Within r2SCAN-D4//ωB97X-D3(BJ), the exchange reaction WHBr4(g) + SiH4(g) → WH2Br3(g) + SiH3Br(g) (remark: not checked against measurements; strong spin-orbit coupling is left out) is found to have a ΔHr(T = 298 K) of 7.5 kJ/mol. Within r2SCAN-D4//ωB97X-D3(BJ), the gas-phase abstraction Ir(MeCp)(chd) + F → Ir(cyclo[CH2CHCHCHCHCH])(MeCp) + HF (chd: 1,3-cyclohexadiene) (remark: the same calculation in ωB97M-V missed its lab check on transition metals' reaction enthalpies) is found to have a ΔHr(T = 298 K) of -202.8 kJ/mol. the gas-phase reaction MoO2(acac)2 + SiH(NH2)3 → MoH(O)(OSi(NH2)3)(acac)2 (second reactant: a molecular model of a hydride on nitride; surface modeled: silicon nitride; acac: acetylacetonate) was studied in PW6B95-D3(BJ)//ωB97X-D3(BJ) (remark: not checked against measurements; a species has a lower, rearranged form), where its ΔHr(T = 298 K) equals -41.1 kJ/mol. Within PW6B95-D3(BJ)//ωB97X-D3(BJ), the insertion channel of the gas-phase GeH2 + ScCl3 reaction leading to Sc(GeH2Cl)Cl2 (remark: the same calculation in ωB97M-V missed its lab check on transition metals' reaction enthalpies; the bond is only partly broken in the product) is found to have a ΔHr(T = 298 K) of -139.0 kJ/mol. the insertion channel of the gas-phase GeH2 + TiBr4 reaction leading to Ti(GeH2Br)Br3 was studied in PBE0-D3(BJ)//ωB97X-D3(BJ) (remark: the same calculation in ωB97M-V missed its lab check on transition metals' reaction enthalpies; the bond is only partly broken in the product), where its ΔHr(T = 298 K) equals -120.3 kJ/mol. the gas-phase abstraction Ru(chd)(CO)3 + Br → Ru(cyclo[CH2CHCHCHCHCH])(CO)3 + HBr (chd: 1,3-cyclohexadiene) was studied in r2SCAN-D4//ωB97X-D3(BJ) (remark: the same calculation in ωB97M-V missed its lab check on transition metals' reaction enthalpies), where its ΔHr(T = 298 K) equals -19.9 kJ/mol. Within r2SCAN-D4//ωB97X-D3(BJ), the gas-phase abstraction Nb(CH3)3Cl2 + CH3 → Nb(CH2)(CH3)2Cl2 + CH4 (remark: the same calculation in ωB97M-V missed its lab check on transition metals' reaction enthalpies; a species has a lower, rearranged form) is found to have a ΔHr(T = 298 K) of -34.2 kJ/mol. Within PBE0-D3(BJ)//ωB97X-D3(BJ), the gas-phase oxygen transfer Rh(MeCp) + N2O → RhO(MeCp) + N2 (remark: the same calculation in ωB97M-V missed its lab check on transition metals' reaction enthalpies) is found to have a ΔHr(T = 298 K) of -237.1 kJ/mol. the gas-phase conversion of SiBr3NH2 to SiBr2(NH2)2 via protonolysis by NH3 with release of HBr was studied in CCSD(T)//ωB97X-D3(BJ), where its ΔHr(T = 298 K) equals 6.7 kJ/mol. Within CCSD(T)//ωB97X-D3(BJ), the exchange reaction HfH2I2(g) + AlH3(g) → HfH3I(g) + AlH2I(g) (remark: not checked against measurements) is found to have a ΔHr(T = 298 K) of 57.4 kJ/mol. Within r2SCAN-D4//ωB97X-D3(BJ), the insertion channel of the gas-phase GeH2 + PtCl2(CO)2 reaction leading to Pt(GeH2Cl)Cl(CO)2 (remark: the same calculation in ωB97M-V missed its lab check on transition metals' reaction enthalpies) is found to have a ΔHr(T = 298 K) of -272.1 kJ/mol. the vapor-phase conversion of ScBr3 to Sc(CH3C(O)O)Br2 by protonolysis with CH3C(O)OH (byproduct HBr) was studied in PBE0-D3(BJ)//ωB97X-D3(BJ) (remark: the same calculation in ωB97M-V missed its lab check on transition metals' reaction enthalpies), where its ΔHr(T = 298 K) equals -63.7 kJ/mol. the insertion channel of the gas-phase SiF2 + RuOF4 reaction leading to RuO(SiF3)F3 was studied in PBE0-D3(BJ)//ωB97X-D3(BJ) (remark: the same calculation in ωB97M-V missed its lab check on transition metals' reaction enthalpies; a species has a lower, rearranged form), where its ΔHr(T = 298 K) equals -356.4 kJ/mol. Within CCSD(T)//ωB97X-D3(BJ), the exchange reaction W(CH3)6(g) + AlCl3(g) → W(CH3)5Cl(g) + Al(CH3)Cl2(g) (remark: not checked against measurements) is found to have a ΔHr(T = 298 K) of -12.4 kJ/mol. Within PW6B95-D3(BJ)//ωB97X-D3(BJ), the exchange reaction NbHF4(g) + SiH4(g) → NbH2F3(g) + SiH3F(g) (remark: not checked against measurements) is found to have a ΔHr(T = 298 K) of 49.5 kJ/mol. the gas-phase reaction CH2CCHNH2 → CHCCHNH + H2 was studied in PBE0-D3(BJ) (remark: not checked against measurements), where its ΔHr(T = 298 K) equals 150.6 kJ/mol and its entropy change on reaction at a temperature of 298 K and a pressure of 1 bar equals 114 J/(mol K). Within ωB97M-V//ωB97X-D3(BJ), the gas-phase conversion of RhF6 to Rh(CH3S)F5 via protonolysis by CH3SH with release of HF (remark: this method missed its lab check on transition metals' reaction enthalpies; spin-contaminated; a ground state's spin is unsure; a species has a lower, rearranged form) is found to have a ΔHr(T = 298 K) of -242.1 kJ/mol, a ΔG_rxn (100 °C, 1 bar) of -242.3 kJ/mol, a ΔG_rxn (200 °C, 1 bar) of -242.2 kJ/mol, a ΔG_rxn (300 °C, 1 bar) of -242.2 kJ/mol and a ΔG_rxn (400 °C, 1 bar) of -242.3 kJ/mol. the gas-phase conversion of NbF5 to Nb(CH3CH2O)F4 via protonolysis by CH3CH2OH with release of HF was studied in PW6B95-D3(BJ)//ωB97X-D3(BJ) (remark: the same calculation in ωB97M-V missed its lab check on transition metals' reaction enthalpies), where its ΔHr(T = 298 K) equals -2.7 kJ/mol. the formation of Ru(SiH2ClO)ClF4 from RuOF4 and SiH2Cl2 via gas-phase addition was studied in PBE0-D3(BJ)//ωB97X-D3(BJ) (remark: not checked against measurements; spin-contaminated; a species has a lower, rearranged form), where its ΔHr(T = 298 K) equals 5.5 kJ/mol. the gas-phase abstraction Pt(MeCp)(CH3)3 + Br → Pt(cyclo[C(CH2)CHCHCHCH])(CH3)3 + HBr was studied in ωB97M-V//ωB97X-D3(BJ) (remark: this method missed its lab check on transition metals' reaction enthalpies), where its ΔHr(T = 298 K) equals 28.8 kJ/mol, its ΔG_rxn (100 °C, 1 bar) equals 18.9 kJ/mol, its ΔG_rxn (200 °C, 1 bar) equals 15.5 kJ/mol, its ΔG_rxn (300 °C, 1 bar) equals 11.8 kJ/mol and its ΔG_rxn (400 °C, 1 bar) equals 8.0 kJ/mol. Within r2SCAN-D4//ωB97X-D3(BJ), Rh(Me-amd)(CO)2 + O → Rh(CH3NC(CH2)NCH3)(CO)2 + OH in the gas phase (Me-amd: N,N'-dimethylacetamidinate) (remark: the same calculation in ωB97M-V missed its lab check on transition metals' reaction enthalpies) is found to have a ΔHr(T = 298 K) of -57.2 kJ/mol. Within PW6B95-D3(BJ)//ωB97X-D3(BJ), the exchange reaction In(CH3)3(g) + BBr3(g) → In(CH3)2Br(g) + BBr2CH3(g) (remark: not checked against measurements) is found to have a ΔHr(T = 298 K) of -132.2 kJ/mol. the gas-phase abstraction MoH2(EtCp)2 + H → MoH2(cyclo[C(CHCH3)CHCHCHCH])(EtCp) + H2 was studied in PW6B95-D3(BJ)//ωB97X-D3(BJ) (remark: the same calculation in ωB97M-V missed its lab check on transition metals' reaction enthalpies), where its ΔHr(T = 298 K) equals -68.3 kJ/mol. the gas-phase insertion Mo((CH3)3CN)2Cl2 + SiCl2 → Mo((CH3)3CN)2(SiCl3)Cl was studied in r2SCAN-D4//ωB97X-D3(BJ) (remark: the same calculation in ωB97M-V missed its lab check on transition metals' reaction enthalpies), where its ΔHr(T = 298 K) equals -160.6 kJ/mol.